- intermetallic Ir5ZnGa4 [P4/mmm, No. 123]: r2SCAN calculated band gap with SOC 0.00 eV
- Ca3Zn2In [Cmmm]: r2SCAN main component Vzz of the EFG tensor at Zn -0.95 ×10²¹ V/m², Zn-site field-gradient asymmetry parameter 0.04, Zn quadrupolar coupling constant CQ (absolute value) 2.79 MHz, Zn NQR frequency ν_NQR (highest line) 0.837 MHz, main component Vzz of the EFG tensor at In 3.71 ×10²¹ V/m², In-site field-gradient asymmetry parameter 0.18
- C24H32FeN8O4 [P-1]: r²SCAN+rVV10 shifted to the HSE06 gap n∞ 1.70, high-frequency dielectric constant ε∞ 2.90, RI at 589 nm 1.75, birefringence in the long-wavelength limit 0.247, birefringence (λ = 589 nm) 0.294, Abbe no. 19
- lead tin selenide PbSn3Se4 [Cmmm, No. 65]: r²SCAN+rVV10 per-atom electron population of the occupied Pb(6s) states 1.9, barycentre of the filled part of the Pb 6s band referenced to the Fermi energy -8.18 eV, per-atom electron population of the occupied Pb(6p) states 1.7, per-atom electron population of the occupied Sn(5s) states 1.9, barycentre of the filled part of the Sn 5s band referenced to the Fermi energy -6.33 eV, per-atom electron population of the occupied Sn(5p) states 1.7